Computed values

compound	symmetry	system	method	remark	result
reaction Ni(CH2CHCH2)(Cp)* → Ni(cyclo[CCHCHCHCH])(CH2CHCH2)* + H* on Ni/Si-terminated NiSi(111) precovered with 7.8 Ni per nm²	-	A = 1.16 nm²	optB88-vdW//rev-vdW-DF2	the same calculation in rev-vdW-DF2 missed its lab check on clean surfaces' barriers	transition-state energy referenced to the vapour-phase reactant -2.74 eV
α-quartz SiO2	P3221	N on O's site next to S on O's site, charge 0, spin 1/2, about C1 symmetry, nucleus: Si with 3 O at 1.60 to 1.61 Å and 1 S at 2.09 Å, 4.33 Å from the atom with the most spin	DFT-HSE06	the isotropic part lacks core polarization	isotropic hyperfine constant a(²⁹Si) -4.34 MHz; axial component b of the ²⁹Si hyperfine tensor (A∥ = a + 2b) -1.27 MHz
NiAl	Pm-3m	randomly placed Cl atoms on Ni sites, 11.8 per 100 lattice sites, or 24% of the Ni sites	r²SCAN on PBEsol geometries	the lattice partly rebuilt itself on relaxing; a cell changed shape, which a film might not allow	approximate relative contribution of nickel to the PDOS at EF 83 %; approximate relative contribution of aluminum to the PDOS at EF 13 %; approximate relative contribution of chlorine to the PDOS at EF 4 %
ferroelectric LiTaO3	R3c	Fe on Ta's site	DFT-r2SCAN	-	number of unpaired electrons in the +5 charge state 2; number of unpaired electrons in the +4 charge state 3; number of unpaired electrons in the +2 charge state 5; number of unpaired electrons in the +1 charge state 4; number of unpaired electrons in the 0 charge state 3; number of unpaired electrons in the -2 charge state 5
perovskite superlattice with SrTiO3 and BaZrO3 layered parallel to the (111) plane	-	space group P1, fully relaxed cell, 2/2 cation-plane repeat	DD-PBE0 on r²SCAN+rVV10 geometries	not checked against measurements	calculated band gap Eg 3.98 eV
InP	F-43m	Ni on In's site at the P core of the Lomer edge dislocation, Burgers vector 1/2⟨110⟩, line along ⟨110⟩, glide plane (001), core structure: 5/7 ring, one defect per 16.7 Å of line	HSE06 on r²SCAN geometries	the same calculation in r2SCAN missed its lab check in Si; the crystal between the cell's cores is strongly sheared	binding energy to the dislocation in charge state 0 (positive = attractive) 0.79 eV
m-HfO2	-	nearest-neighbor W_Hf–Sc_Hf pair, most stable configuration of each charge state	DFT-HSE06	the supercell may bias an open shell's anisotropy; not checked against measurements	CTL (0/-1) referenced to the valence band edge, cell volume changed hydrostatically by -1.5% 3.773 eV; CTL (0/-1) referenced to the valence band edge, cell volume changed hydrostatically by +1.5% 3.680 eV; thermodynamic transition level ε(0/-1) relative to the valence band maximum under -2% biaxial strain in the (001) plane 3.920 eV; thermodynamic transition level ε(0/-1) relative to the valence band maximum under +2% biaxial strain in the (001) plane 3.575 eV; (0/-1) charge transition level above the VBM at -1% strain under uniaxial stress along [100] 3.778 eV; (0/-1) charge transition level above the VBM at +1% strain under uniaxial stress along [100] 3.658 eV
the aqueous cleavage of the Si-C bond of Si(OH)3-C6H5 (a cluster model of a low-k film, as made or after a plasma) by OH⁻	-	3 further explicit waters, etchant at 1 mol/L, associative path	PBE0-D3(BJ)/SMD//B3LYP-D4	this method missed its lab check	Gibbs free energy of the reactant complex relative to the separated reactants at 25 °C -14.1 kJ mol⁻¹; Gibbs energy of activation Δ‡G for TS1 measured from the isolated reactants (formation of the Si-O bond, 25 °C) 41.8 kJ mol⁻¹; ΔG(separated reactants → intermediate adduct) at 25 °C 25.2 kJ mol⁻¹; G(TS2) − ΣG(isolated reactants) for Si–C bond breaking with H transfer at 25 °C 107.2 kJ mol⁻¹; ΔG(separated reactants → product complex) at 25 °C -103.0 kJ mol⁻¹
[Co(C6H5N3)(H2O)5]²⁺(aq) + C6H5N3(aq) ⇌ [Co(C6H5N3)2(H2O)4]²⁺(aq) + H2O	-	ligand, in any protonation state: benzotriazole	ωB97M-V/SMD//B3LYP-D4 with 12 explicit outer waters	this method missed its lab check; the method's mean absolute error on like measurements is 2.5 log units	log K for binding at 25 °C 4.0; standard reaction Gibbs energy at 25 °C -22.9 kJ mol⁻¹
Mn at the Σ11 symmetric tilt grain boundary of bcc Mo with boundary plane (332) and tilt axis [1-10]	-	solute coverage of one atom per 0.93 nm²	RPBE	only its sign in r2SCAN was checked against measurements	change in ideal work of separation per segregant atom, Rice-Wang thermodynamic model, segregant at its most favourable site on either fracture surface (negative if embrittling) -0.07 eV
GaAl3P4	P-43m	W on Ga's site, an ordered alloy	DD-RSH-CAM	-	ZPL (h⁺ capture at q = 0) 1.61 eV; relaxation energy for hole capture in charge state 0 0.19 eV; average phonon energy for hole capture in charge state 0 43 meV; Huang–Rhys factor S (lower bound, hole capture, q = 0) 4.4; classical hole capture barrier from the configuration coordinate diagram (initial charge 0) 2.73 eV; peak photon energy emitted if hole capture by the 0 charge state is radiative 1.43 eV
Al-terminated Ni2Al3(10-11) with an adlayer of O atoms	-	A = 1.21 nm²	optB88-vdW//rev-vdW-DF2	not checked against measurements; the surface itself rearranges; lies above a mixture of thinner and denser layers in rev-vdW-DF2	integral formation energy per adsorbate at 8.3 nm⁻², referred to gaseous O2 -4.55 eV; integral formation energy per adsorbate at 10.8 nm⁻², referred to gaseous O2 -4.54 eV
layered hexagonal GaN alloyed with Sr and Sn (12.5% and 12.5% of the cation sublattice, respectively), flat layers imposed	-	unstressed, disorder represented by a single Ga36Sr6Sn6N48 quasirandom cell	HSE06 on r²SCAN+rVV10 geometries	this method missed its lab check	calculated band gap Eg (counting any defect levels) 1.50 eV
2H-MoS2	P63/mmc	nearest-neighbor Re_Mo–C_S pair, 2H polytype, at the measured lattice, charge -1, Cs symmetry, local vibrational mode: the 2nd highest of 3	DFT-PBEsol	-	mode frequency (harmonic) 594 cm⁻¹
bare AlN(10-10)	-	N atom (bonded to N, and to N of the surface) of intact adsorbed N2O, coverage 1.08 per nm²	r²SCAN on r²SCAN+rVV10 geometries	-	ground-state Bader charge of N -0.20 e; final-state partial charge on N from Bader analysis, including the charge of the core hole -0.45 e; increase in the adsorbate's Bader electron population with the core hole (an overestimate of the charge transfer) 0.52
MgAl2O4	Fd-3m	spinel structure, in tension along [100], other stresses relaxed	DFT-PBEsol	past the first instability in r2SCAN	Cauchy stress at 17.5% tensile strain 23.6 GPa; Cauchy stress at 20% tensile strain 24.6 GPa; Cauchy stress at 22.5% tensile strain 24.9 GPa; Cauchy stress at 25% tensile strain 24.7 GPa; Cauchy stress at 27.5% tensile strain 24.1 GPa
zinc blende GaAs	F-43m	Ir_Ga, charge +1, spin 1/2, about C3v symmetry, nucleus: As with 4 Ga at 2.45 to 2.46 Å, 6.14 Å from the atom with the most spin, mean of 3 alike	PBEsol on HSE06 geometries	sensitive to the k-mesh; the isotropic part lacks core polarization; in a test radical the isotropic part was over 25% off the all-electron value	isotropic part of the ⁷⁵As hyperfine interaction 52.6 MHz; axial component T of the As-75 hyperfine tensor (A∥ = a_iso + 2T) 5.27 MHz
wurtzite GaN	-	nearest-neighbor Fe_Ga–Ca_Ga pair, most stable configuration of each charge state	DFT-HSE06	not checked against measurements	minimum principal component of the elastic dipole tensor for q = 0 (positive = expansive) 9.2 eV; intermediate eigenvalue of the elastic dipole tensor in charge state 0 (positive for lattice expansion) 14.8 eV; largest principal value of the elastic dipole tensor in charge state 0 (positive for lattice expansion) 15.2 eV
initially bare W(110) after adding 14.2 F per nm²	-	one impact of a neutral 25 eV Ar atom, incident along the normal, aimed at a point 0.1 Å from the middle of the widest gap between the top atoms, on a line that passes 1.92 Å from F 1.6 Å above the top and 1.74 Å from F 1.2 Å above the top, slab at 0 K, at the moment of the greatest force on the projectile	RPBE on r²SCAN geometries	not checked against measurements; one trajectory, not a mean	potential energy referenced to the undisturbed surface and a distant projectile 17.98 eV
AlH(CH3)2 on Al/Sc-terminated Al3Sc(111) with preadsorbed Cp (3.0 nm⁻²)	-	A = 2.03 nm²	rev-vdW-DF2	the surface itself rearranges; may include a further rebuilding of the surface	minimum adsorbate–surface Al–Sc distance 2.94 Å; shortest bond from adsorbate Al to surface Al 3.05 Å; minimum adsorbate–surface H–Sc distance 1.97 Å; intra-adsorbate Al–C bond length 1.99 Å; intra-adsorbate Al–H bond length 1.68 Å
ZrN	Fm-3m	Cr_Zr	RPBE on r²SCAN geometries	not checked against measurements	solution energy of Cr relative to bulk Cr and bulk Zr 3.16 eV
β-ZrF4(100) with one added ZrF4 unit	-	reaction Zr(CF3COO)2* + F* + CF3COOH(g) → Zr(CF3COO)3* + HF(g) at the added Zr atom (originally bonded to 6 F), 1.54 nm² cell	HSE06-D3(BJ)//r²SCAN+rVV10	not checked against measurements	ΔE_rxn for the ligand-uptake step -0.09 eV
amorphous oxide with a metal composition of In:Ga:Zn = 3:2:1	-	O atom (bonded to 3 In; 2.92 Å from the defect) at an O vacancy holding one H (charge +1; as H on metal; the missing O was bonded to 4 In; nearest metals In at 2.0 Å, In at 2.2 Å, In at 2.2 Å, In at 2.3 Å and Ga at 3.3 Å)	DFT-r2SCAN	such values missed their lab check; a learned potential made the glass; the sign means little, as η is near 1	NQCC C_Q for ¹⁷O 5.35 MHz; electric-field-gradient (EFG) asymmetry η 0.90
amorphous In-Ga-Zn oxide (In:Ga:Zn = 2:1:2)	-	O atom (bonded to 2 In and 2 Zn; 3.50 Å from the defect) at interstitial H (charge +1; as a hydroxyl; nearest metals Zn at 2.5 Å, Zn at 2.6 Å, In at 2.8 Å, In at 2.8 Å and In at 3.2 Å)	DFT-r2SCAN	such values missed their lab check; a learned potential made the glass; includes a lasting rearrangement of the glass	NQCC C_Q for ¹⁷O 2.08 MHz; electric-field-gradient (EFG) asymmetry η 0.46
aqueous cleavage of the Si-H bond of Si-H at a corner of a ten-atom cage cut from silicon and capped with H, as on a (111) face (a cluster model of silicon) by OH⁻ with N(CH3)4⁺	-	3 additional explicit water molecules, 1 M preassociated etchant, associative pathway	ωB97M-V/C-PCM//B3LYP-D4	this method missed its lab check	Gibbs free energy of the reactant complex relative to the separated reactants at 25 °C 37.8 kJ mol⁻¹; Gibbs energy of activation Δ‡G for TS1 measured from the isolated reactants (formation of the Si-O bond, 25 °C) 46.6 kJ mol⁻¹; ΔG for forming the first intermediate, an adduct, from the separate reactants at 25 °C 9.3 kJ mol⁻¹; ΔG‡(TS2) with respect to the separated reactants for Si–H bond scission at 25 °C 72.7 kJ mol⁻¹; ΔG(separated reactants → Int2) at 25 °C, with the bond cleaved and a new substituent on the central atom 56.4 kJ mol⁻¹; ΔG(separated reactants → product complex) at 25 °C -71.5 kJ mol⁻¹
Bi/Na-substituted SrTiO3 in the perovskite structure (1 Sr-site Bi and 1 Sr-site Na per 8 f.u.)	-	lowest-energy arrangement found, fully relaxed cell, space group Pmm2, pseudocubic a ≤ b ≤ c	DFT (LDA)	the same calculation in r2SCAN+rVV10 missed its lab check; functionals give different space groups; the cell is polar, so this may be a frozen ferroelectric's response; omits the quantum motion that keeps real SrTiO3 non-polar	frequency of the a-polarised soft phonon 39 cm⁻¹; soft phonon frequency for polarization along b 51 cm⁻¹; frequency of the soft mode polarized along c 61 cm⁻¹; fraction of the a-axis ionic permittivity due to the soft mode 0.62; soft-mode fraction of the ionic dielectric constant along b 0.46; fractional soft-mode contribution to ε_ion along c 0.22
aqueous oxidation of the Si-Sb bond of SiH2(OH)-SbH2 (a cluster model of antimony-doped silicon) by H2SO5	-	stepwise oxidation, alternative to the lowest path found, 3 added explicit waters, 1 M preassembled etchant	ωB97M-V/C-PCM//B3LYP-D4	this method missed its lab check	maximum Gibbs energy rise from the reactants or any minimum to a later transition state at 25 °C 88.0 kJ mol⁻¹
cubic Y2O3	-	Vac_Y, Y site type: 6 × O at mean 2.28 Å, spin polarization 2 μB at q = +1 and 1 μB at q = 0	DFT-r2SCAN	the host also self-traps holes; from an extrapolated curve; such barriers missed their lab check, and real ones can be far lower	hole capture barrier Eb (classical, CCD, initial charge state q = 0) 0.03 eV; Marcus barrier height for hole trapping at the defect with charge 0 0.03 eV
AlH(CH3)2 + BBr3 → AlH(CH3)Br + BBr2CH3 (gas-phase ligand exchange)	-	-	ωB97X-D3(BJ)	-	Al–C bond distance (reacting bond, first reactant) 1.95 Å; Al–C Mayer bond order in the first reactant (reacting bond) 1.06; Hirshfeld charge of Al in the first reactant 0.55 e; R_B–Br (reacting bond in reactant 2) 1.89 Å; MBO of the reacting B–Br bond in reactant 2 1.38; boron partial charge in reactant 2 (Hirshfeld scheme) 0.09 e
gas-phase addition of SiH4 to Mo((CH3)3CN)2(N(CH3)2)2 giving Mo((CH3)3CNH)((CH3)3CN)(N(CH3)2)2(SiH3)	-	-	r²SCAN-D4//ωB97X-D3(BJ)	not checked against measurements	H(products) − H(reactants) at 298 K 33.4 kJ mol⁻¹
Hf0.75Zr0.25O2 in the orthorhombic Pbcn structure with 6.25% Gd on the cation sublattice and 1.56% charge-compensating vacancies on the O sublattice	-	unstressed, disorder represented by a single Hf23Zr7Gd2O63 quasirandom cell	DFT-PBEsol	not checked against measurements; 4f levels left out	calculated band gap Eg (counting any defect levels) 3.70 eV
InGaZnO4 in the amorphous phase	-	metal atom (of those within 4 Å) whose 1s level changes most at an O vacancy (charge +2)	DFT-r2SCAN	such values missed their lab check, which had only other elements; a learned potential made the glass; some sites include a lasting rearrangement of the glass	unsigned ¹¹⁵In QCC (C_Q), avg. of 24 In sites 254 MHz; unsigned quadrupolar coupling C_Q of the ¹¹⁵In nucleus, lowest value among 24 sites where the species is In 139 MHz; highest absolute value of C_Q(¹¹⁵In) across 24 sites occupied by indium 395 MHz; ¹¹⁵In C_Q magnitude std. dev. (1σ, 24 In sites) 83 MHz; average absolute ¹¹⁵In quadrupole coupling constant C_Q for the 9 sites where In is bonded to 4 O 288 MHz; average absolute ¹¹⁵In quadrupole coupling constant C_Q for the 15 sites where In is bonded to 5 O 233 MHz